Simulation summary

Pd₂Au₂Al (space group I4/mmm) by BEEF-vdW => density of electronic states g(E) within roughly 0.2 eV on either side of the Fermi level 0.305 states/eV per atom
In₂B₃P₃As₂ (space group R3m) by r²SCAN => density of electronic states g(E) within roughly 0.2 eV on either side of the Fermi level 0.244 states/eV per atom
Nb₅Si (space group Cmmm) by r²SCAN => density of electronic states g(E) within roughly 0.2 eV on either side of the Fermi level 0.745 states/eV per atom
HfPtSSe3 (space group P3m1), at 1.5 GPa by LDA => density of electronic states g(E) within roughly 0.2 eV on either side of the Fermi level 0.121 states/eV per atom